Simulation summary

cubic Ga4Sb3P in P-43m, cubic, biaxially strained by +0.5% in the (001) plane; PBEsol; density of states within about 0.2 eV of the Fermi level: 0.020 states/eV per atom; energy relative to the unstrained cell: 0.254 meV/atom; mean in-plane stress, positive in tension: 0.448 GPa
tetragonal Fe2Pt2Co3 in I4/mmm, tetragonal, biaxially strained by -1.5% in the (100) plane; PBE; density of states within about 0.2 eV of the Fermi level: 1.057 states/eV per atom; spin polarisation near the Fermi level: -66.88 %; largest spin moment on one atom: 2.745 μB; energy relative to the unstrained cell: 6.668 meV/atom; mean in-plane stress, positive in tension: -5.653 GPa
Sc3W3As2 in Amm2, at 2 GPa; optB88-vdW; density of states within about 0.2 eV of the Fermi level: 0.842 states/eV per atom
orthorhombic Mn3AuZn2 in Cmmm, orthorhombic, uniaxial [001] strain of +1.6%; PBEsol; density of states within about 0.2 eV of the Fermi level: 0.867 states/eV per atom; spin polarisation near the Fermi level: -53.49 %; largest spin moment on one atom: 3.142 μB; energy relative to the unstrained cell: 0.801 meV/atom; uniaxial stress, positive in tension: 1.251 GPa
monoclinic carborundum (SiC) in Cm, monoclinic; r2SCAN; density of states within about 0.2 eV of the Fermi level: 0.154 states/eV per atom
monoclinic RhCo3 in P2_1/m, monoclinic, biaxially strained by -3% in the (100) plane; LDA; density of states within about 0.2 eV of the Fermi level: 1.321 states/eV per atom; spin polarisation near the Fermi level: 5.64 %; largest spin moment on one atom: 1.406 μB; energy relative to the unstrained cell: 27.88 meV/atom; mean in-plane stress, positive in tension: -14.07 GPa
tetragonal SrCaRu2O6 in P4/mmm, tetragonal; PBEsol (remark: doubtful); density of states within about 0.2 eV of the Fermi level: 0.511 states/eV per atom; spin polarisation near the Fermi level: 1.36 %
tetragonal MnFeCo3Ni3 in P-4m2, tetragonal, biaxially strained by -3% in the (001) plane; PBEsol (remark: doubtful: two programs disagree under PBEsol); density of states within about 0.2 eV of the Fermi level: 1.240 states/eV per atom; spin polarisation near the Fermi level: -5.89 %
KLaSn2S6 in P4/mmm; WC; density of states within about 0.2 eV of the Fermi level: 0.194 states/eV per atom
AgAsPCl in Pm, at 1.5 GPa; PBEsol+D3(BJ) (remark: doubtful); density of states within about 0.2 eV of the Fermi level: 0.250 states/eV per atom
orthorhombic Ag3Li3Sn2 in Pmm2, orthorhombic; PBE (remark: doubtful); density of states within about 0.2 eV of the Fermi level: 0.275 states/eV per atom
orthorhombic BaSrCuO3 in Imm2, orthorhombic; r2SCAN; density of states within about 0.2 eV of the Fermi level: 0.116 states/eV per atom
Sr2TiFeO6 in Fm-3m; LDA (remark: doubtful); density of states within about 0.2 eV of the Fermi level: 0.349 states/eV per atom; spin polarisation near the Fermi level: -89.22 %; largest spin moment on one atom: 1.710 μB
cubic VTiO3 in Pm-3m, cubic, pressure: 4 GPa; r2SCAN; density of states within about 0.2 eV of the Fermi level: 0.600 states/eV per atom; spin polarisation near the Fermi level: 99.98 %; largest spin moment on one atom: 2.748 μB
tetragonal SmPd2Al2 in I4/mmm, tetragonal; PBE; density of states within about 0.2 eV of the Fermi level: 1.997 states/eV per atom; spin polarisation near the Fermi level: 67.15 %; largest spin moment on one atom: 5.435 μB
orthorhombic MnCoPdNi in Pmm2, orthorhombic, biaxially strained by -1% in the (010) plane; PBEsol; density of states within about 0.2 eV of the Fermi level: 0.887 states/eV per atom; mean Fermi velocity: 2.609 10⁵ m/s; spin polarisation near the Fermi level: -34.02 %; largest spin moment on one atom: 3.291 μB; energy relative to the unstrained cell: 1.821 meV/atom; mean in-plane stress, positive in tension: -2.396 GPa